Computed values

DFT-HSE06 gives BaMgAg2V2O8 (P-3) (+1.5% uniaxial strain parallel to [1-100]) a theoretical VBM–CBM gap of 4.33 eV. evGW@r²SCAN gives Cs2Cd2SSe2 (C2/m) (-2% (100) biaxial strain) a theoretical VBM–CBM gap of 3.02 eV. Experimentally, unstrained YN (Fm-3m) has a band gap of 1.5 eV. GW (G0W0@HSE06) predicts that rock-salt YN (Fm-3m) (+3% uniaxial strain along [001]) has a theoretical VBM–CBM gap of 1.11 eV. mBEEF predicts that the beryllium zinc sulfide BeZnS2 (P-4m2) (-1.5% uniaxial strain parallel to [001]) has a theoretical VBM–CBM gap of 3.94 eV. N12-SX predicts that the Mg-Ir-Pt-Zn compound MgIrPtZn (F-43m) has a theoretical VBM–CBM gap of 0.00 eV. HISS predicts that the barium strontium calcium telluride BaSr2CaTe4 (P2/m) (+1% biaxial strain in (100), no Poisson relaxation) has a theoretical VBM–CBM gap of 2.68 eV. revTPSS gives the tungsten molybdenum tantalum carbide WMoTaC3 (P-6) a theoretical VBM–CBM gap of 0.00 eV. DFT-HSE06 predicts that Mg2GaAsN4 (Pmn2_1) has a theoretical VBM–CBM gap of 3.59 eV.